Q: What does rev-vdW-DF2 give for OH adsorbed on Si-terminated CoSi2(111) precovered with 10.8 O per nm² (1.12 nm² cell) (remark: the surface itself rearranges; the layer rearranges into a lower form than its reference; an adsorbed state may be short-lived; the layer has a lower arrangement that the search missed; may include a further rebuilding of the surface)?
A: The nearest surface Si distance from adsorbate O is 1.64 angstrom and the d(O–H) in the adsorbate is 0.98 angstrom.

Q: What does rev-vdW-DF2 give for CH<sub>3</sub>O adsorbed on the Si-terminated (10-11) surface of hexagonal MoSi<sub>2</sub>?
A: The nearest surface Si distance from adsorbate O is 1.74 angstrom, the nearest surface Mo distance from adsorbate O is 2.25 angstrom, the d(C–H) in the adsorbate is 1.10 angstrom and the d(C–O) in the adsorbate is 1.44 angstrom.

Q: What does vdW-DF2 give for SiMe3(OH) adsorbed on bare NiSi(010), in the setting Pnma, whose b is the shortest axis (molecular adsorbate, areal density 0.89 nm⁻²) (remark: the thin slab distorts; the surface is metastable, as it has a lower form)?
A: The minimum O-Si distance between adsorbate O and surface Si is 1.92 angstrom.

Q: What does r2SCAN+rVV10 give for H2O2 adsorbed on dried amorphous SiO2, with strained, exposed Si and 1.4 free OH per nm² (coverage 0.69 per nm², intact) (remark: one small patch, and a learned potential made the glass; the surface is metastable, as it has a lower form)?
A: The minimum O-Si distance between adsorbate O and surface Si is 1.82 angstrom, the d<sub>min</sub>(H···O) of O-H···O hydrogen bonds, adsorbate H to acceptor is 1.62 angstrom, the largest-magnitude change in O-H bond length on adsorption (signed) is 0.048 angstrom and the largest adsorption-induced change in O-O bond length is 0.005 angstrom.

Q: What does rev-vdW-DF2 give for atomic O adsorbed on Si-terminated C49-TiSi2(021) (axes a < c < b)?
A: The nearest surface Si distance from adsorbate O is 1.70 angstrom and the nearest surface Ti distance from adsorbate O is 2.11 angstrom.

Task: estimate the rev-vdW-DF2 result for SiO adsorbed on RhSi(011) (MnP type, b < a < c setting) with Si termination.
Answer: nearest surface Si distance from adsorbate O 1.72 angstrom, nearest surface Rh distance from adsorbate Si 2.38 angstrom, d<sub>min</sub>(Si_ads-Si_surf) 2.63 angstrom and d(O–Si) in the adsorbate 1.68 angstrom

Task: estimate the rev-vdW-DF2 result for acac adsorbed on Si-terminated PtSi(011) (axes b < a < c) (acac: acetylacetonate).
Answer: nearest surface Si distance from adsorbate O 1.71 angstrom, max. C-C bond length (adsorbate) 1.49 angstrom and d(C–O) in the adsorbate 1.33 angstrom